Simulation summary

With LDA, we obtain for ScZrCu4Ga2 (11-20) (P-6m2) (10.4 Å film) (remark: doubtful: it includes the strain energy of another functional's geometry) a surface energy per unit area of 2.02 J/m^2. Calculations on Te incorporated on the Se sublattice (site 2 of 5) in TaSn4Se10 (P-3m1) (1 in 30) with LDA (remark: doubtful: it includes the strain energy of another functional's geometry) yield an energy of substitution of 0.59 eV. With HSE06, we obtain for W2Pt4Ni3 (C2/m) a calculated bandgap energy of 0.00 eV. Calculations on P incorporated on the Te sublattice (site 2 of 5) in MgHg5SeTe5 (P1) (1 in 15) with r²SCAN yield a lattice parameter a of 4.555 Å, a lattice parameter b of 9.122 Å, a lattice parameter c of 10.16 Å, an average nearest-neighbor distance at the 4-coordinate dopant site of 2.476 Å and a ΔV_atom/V_atom of -2.141 %. Calculations on a neutral Te-on-Se antisite defect (site 3 of 3) in Hf2Se3Te (P2/m) (24-atom cell, from the pure elements) with LDA (remark: doubtful: it includes the strain energy of another functional's geometry) yield an E_f of 0.72 eV. Calculations on a neutral Zn vacancy defect (site 2 of 2) in Hg3Zn2Se5 (Cm) (30-atom cell, from the pure elements) with r²SCAN+SOC (remark: doubtful: it includes the strain energy of another functional's geometry) yield an E_f of 3.04 eV. Calculations on As incorporated on the Te sublattice (site 4 of 4) in Ge8SSe3Te4 (Pm) (1 in 8) with HSE06 (remark: doubtful: it includes the strain energy of another functional's geometry) yield an energy of substitution of 0.74 eV. With LDA, we obtain for Zn2Al3 (0001) (P-3m1) (11.5 Å film) a work function φ of 4.12 eV. Calculations on In incorporated on the Zn sublattice in Cs2MnZnF6 (Fm-3m) (1 in 4) with r²SCAN+rVV10 (remark: doubtful: the run may have ended in a false, metastable or unconverged electronic or spin state) yield a total spin magnetic moment of the cell of 21 Bohr magnetons. With vdW-DF-cx, we obtain for MgLaRhSi2 (100) (I-4m2) (4.1 Å film) a work function φ of 2.50 eV. With vdW-DF3-opt1, we obtain for Hg incorporated on the Zn sublattice in La4Pt3Zn (Pmm2) (1 in 4) a DOS near E_F (about ±0.4 eV) of 0.803 states/eV per atom. With GGA-PBEsol, we obtain for the (110) surface of Fe4Co5 (I4/mmm) (11.9 Å film) a surface energy per unit area of 2.57 J/m^2.